{"compound": "amorphous HfO2 bearing 6.7 OH per nm², with adsorbed SiH2", "system": "coverage 0.84 per nm², intact", "method": "r2SCAN+rVV10", "remark": "one small patch, and a learned potential made the glass; at best metastable, as a reacted form is lower in r2SCAN+rVV10; a bond of the surface opens", "length of the shortest adsorbate-to-surface Si-Hf bond [Å]": 2.61, "length of the shortest adsorbate-to-surface H-Hf bond [Å]": 2.21, "length of the shortest adsorbate-to-surface Si-O bond [Å]": 1.75, "largest change in d(Si–H) from the free to the adsorbed molecule [Å]": 0.141}